| compound | space group | system | theory | remark | result |
|---|---|---|---|---|---|
| ordered Ga0.25In0.75N | P3m1, No. 156 | shear strain of +5.4% between the [11-20] and [0001] directions | SCAN | - | E_strain 6.861 meV atom⁻¹; shearing stress (τ) 2.836 GPa |
| rocksalt YSe | Fm-3m, No. 225 | - | PBEsol | - | single-crystal elastic constant C44 14.32 GPa |
| CrTi3HfN5 | I4mm, No. 107 | - | PET-OMat-S (machine-learned potential) | - | average volume per atom 10.0 A^3/atom |
| ordered Cd0.625Zn0.375S | Cm, No. 8 | - | LAK | - | calculated bandgap energy 2.06 eV |
| Al3P2As | P3m1, No. 156 | uniaxial strain ε = +0.5% along [0001] | PBE | - | lattice parameter a 3.934 Å; c 19.51 Å; theoretical density 2.767 g/cm^3; mean nearest-neighbour (NN) spacing 2.411 Å; shortest P–neighbor distance in the first coordination shell 2.400 Å; distance from P to its farthest first-shell neighbor 2.404 Å |
| ordered GeSn1.5Si0.5N4 | Pm, No. 6 | (100) plane strained biaxially by -1.5% | r²SCAN | doubtful | mh* (harmonic average over directions) 1.884 m0 |
| CdZn6O7 | Imm2, No. 44 | - | PBE | - | theoretical density 5.642 g/cm^3; mean nearest-neighbour (NN) spacing 2.017 Å; lattice parameter a 3.312 Å; cell length b 23.38 Å; c 4.687 Å; mean bond length between the Cd site and its 4 nearest neighbours 2.213 Å |
| LiAuSn | P6_3/mmc, No. 194 | - | r²SCAN | doubtful: it includes the strain energy of another functional's geometry | enthalpy of formation -0.44 eV per atom |
| NbS2 | I4_1/a, No. 88 | - | PBEsol | - | average volume per atom 19.8 A^3/atom |
| hexagonal LaCl3 | P6_3/m, No. 176 | (0001) plane strained biaxially by -1.6% | LDA | - | average volume per atom 24.3 A^3/atom |
| Sr2PbHfO6 | P4/mmm | - | MACE-MPA-0 (machine-learned potential) | - | average volume per atom 14.9 A^3/atom |
| MgTe | Fm-3m | - | PBEsol | - | E − EWZ -2.46 meV atom⁻¹ |
| FeCoPt2B4 | Pm, No. 6 | (100) plane strained biaxially by -1.6% | MACE-MPA-0 (machine-learned potential) | doubtful: it relaxed to a cell whose proportions differ from the given one's by over 8% | E_strain 3.886 meV atom⁻¹; average in-plane normal stress (+ tensile, − compressive) -4.166 GPa |
| FeRhPd2 | Fm-3m, No. 225 | keeping the FeCoPd2 lattice | PBEsol | - | density of states within about 0.2 eV of the Fermi energy 1.257 states/eV per atom; average Fermi velocity 2.823 10⁵ m/s; spin polarisation in the vicinity of the Fermi level -1.39 %; maximum site-projected spin moment 2.964 μB |
| RuNiSi4 | P4/mmm | - | SevenNet-0 (machine-learned potential) | - | enthalpy of formation -0.42 eV per atom |
| P2Se5 | Fdd2, No. 43 | - | PBEsol | - | mh* (harmonic average over directions) 0.834 m0 |